DFT results

[rMS-RPBEl] SrMg2PtSi (I4mm), Ag(Pt), 1 in 5: mean density of states in a window of roughly ±0.4 eV centred on E_F = 0.401 states/eV per atom
[AM05] LiInPb2O6 (R3), neutral In-on-Pb antisite (site 2 of 2), 30-atom cell, from the pure elements (remark: doubtful: it includes the strain energy of another functional's geometry): E_form = -0.19 eV
[HISS] CaPd2Sn, thin film exposing the (100) face, about 8 Å thick (on the ordered crystal's own axes): theoretical band gap E_g = 0.00 eV
[PBE0-1/3] CaCoS2O8 (C2/m), neutral V(O) (site 1 of 3), 36-atom cell: theoretical largest energy gap near the Fermi level = 6.829 eV, theoretical HOMO-LUMO gap = 6.829 eV, total magnetization of the cell = 9 Bohr magnetons, largest local spin magnetic moment μ_spin = 2.735 Bohr magnetons
[HSE] TiSn3S2Se6, Te(S) (next to 2 Sn and 1 Ti) in a sheet, 25% Te (remark: doubtful): E_vac − E_CBM = 5.58 eV
[PBEsol+DMFT] CrIr2, thin film exposing the (001) face, about 8 Å thick ({0001} on the underlying hexagonal axes), with Au for the outermost Ir: largest long-lived d-shell local moment in the paramagnetic state = 3.436 Bohr magnetons, maximum short-time (τ = 0) d-shell moment = 3.708 Bohr magnetons
[HSE] LaMnSbO6 (P312) (remark: doubtful): direction-averaged hole mass m_h (harmonic mean) = 3.017 m0
[SCAN+rVV10] NbPt2Pd6 (C2/m), (001) facet, 11.8 Å film (remark: doubtful: it includes the strain energy of another functional's geometry): surface energy γ = 1.96 J m⁻²
[HSEsol] wurtzite magnesium sulfide (P63mc), (11-20) facet, 10.1 Å film: theoretical min. direct gap = 4.421 eV
[GGA-PBEsol] MgZn4O5 (Immm): mean atomic volume = 9.6 A^3/atom
[GGA-PBEsol] MnAu2Ga (Fm-3m): unit-cell parameter a = 6.321 angstrom, theoretical density = 13.64 g/cm3, average distance from each atom to its closest neighbor = 2.737 angstrom, minimum nearest-neighbour distance = 2.737 angstrom
[HSE] Ga2Al2P3As (P3m1), (11-20) surface, 5.8 Å film: theoretical band gap E_g = 1.79 eV
[r²SCAN] MoCuAl4 (P4/mmm), (101) facet, 10.1 Å film: theoretical band gap E_g = 0.00 eV
[HSE] Sc4GaN5 (Immm), (010) facet, 8.9 Å film: E_vac − E_CBM = 2.71 eV
[LDA] Fe3Pt2Pd2Ni3 (P4mm) (remark: doubtful: it includes the strain energy of another functional's geometry): formation enthalpy = 0.00 eV atom⁻¹
[GGA-PBEsol] rock salt lead selenide (Fm-3m), Gd(Pb), 1 in 16 (remark: doubtful): total magnetization of the cell = 6.875 Bohr magnetons, largest local spin magnetic moment μ_spin = 6.877 Bohr magnetons
[LDA] Nb6SeS (Pm-3) (remark: doubtful: it includes the strain energy of another functional's geometry): mixing enthalpy with respect to Pm-3n Nb3S and Pm-3n Nb3Se = 6.668 meV atom⁻¹
[r²SCAN] Ta2VFe (Pm-3m): mean density of states in a window of roughly ±0.4 eV centred on E_F = 0.720 states/eV per atom
[SevenNet-l3i5 (machine-learned potential)] MgAg2GeS4 (I-4), Se substituting for S, 1 in 16: energy of substitution = 0.22 eV
[r²SCAN] Mg2YAs2, thin film exposing the (11-20) face, about 11 Å thick (on the ordered crystal's own axes), with Al for the outermost Mg: work function = 3.93 eV
[HSE] Y3Cu (P4/mmm), (110) facet, 4.9 Å film: mean density of states in a window of roughly ±0.2 eV centred on E_F = 1.092 states/eV per atom
[GGA-PBEsol] Ca2ZnGa3Al4 (P-4m2), neutral Al(Ga) (4-fold site), 30-atom cell, from the pure elements: E_form = 0.25 eV
[GGA-PBEsol] WRh (P4/mmm), (101) facet, 4.5 Å film: work function = 4.97 eV
[r²SCAN] HfRuPtSi2 (I-4m2), (100) surface, 5.9 Å film: work function = 4.72 eV
[LDA] ZrCd (P4/nmm), (110) facet, 6.5 Å film: work function = 3.95 eV
[GGA-PBEsol] VFe8 (I4/mmm) (remark: doubtful): net magnetic moment μ = 1.75 μ_B/atom
[LDA] HgZn4S3Se2 (Imm2), (100) surface, 5.9 Å film: valence band maximum below the vacuum level = 5.68 eV
[HSE] Zr4N5 (C2/m), neutral V(N) (6-fold site), 27-atom cell: mean density of states in a window of roughly ±0.4 eV centred on E_F = 0.220 states/eV per atom
[PET-OMat-S (machine-learned potential)] Zr5Ti3Pd2Au2 (Imm2): speed of sound (shear waves, polycrystal) = 1.924 km s⁻¹, Debye temperature derived from elastic moduli = 240.8 K
[r²SCAN] KEuPdO3 (C2/m), Sr(Eu), 1 in 6 (remark: doubtful: the cell isn't fully relaxed): total magnetization of the cell = 30.33 Bohr magnetons, largest local spin magnetic moment μ_spin = 6.120 Bohr magnetons
[HSE] Mg2YPd4Al (R-3m), (11-20) facet, 9.0 Å film: mean density of states in a window of roughly ±0.2 eV centred on E_F = 0.361 states/eV per atom
[GGA-PBEsol] wurtzite magnesium telluride, Li(Mg), 5.56% Li: unit-cell parameter a = 4.552 angstrom, c-axis lattice parameter = 7.405 angstrom, avg. dopant–NN distance (4 neighbors) = 2.732 angstrom, relative change in volume per atom = -0.563 %